Computed values

monoclinic MnTi₅N₆ [C2/m] by DFT (r2SCAN) => mean Mn Bader volume 8.4 Å^3, mean Ti Bader volume 7.6 Å^3, mean N Bader volume 11.4 Å^3
MgInGa [P-62m] by DFT (r2SCAN) => mean Mg Bader volume 7.3 Å^3, mean In Bader volume 27.4 Å^3, mean Ga Bader volume 29.5 Å^3